Simulation summary

Compound & Space group & Theory & Theoretical band gap including spin-orbit coupling [eV] \\
\hline
Hf2AgZn2 & P4/mbm & r²SCAN & 0.00 \\
Ni3PtGa2 & Cmmm & r²SCAN & 0.00 \\
Au12 Mg1 Pd3 & P4/mmm, no. 123 & r²SCAN & 0.00 \\
Ta5Ru6Sb & Immm & r²SCAN & 0.00 \\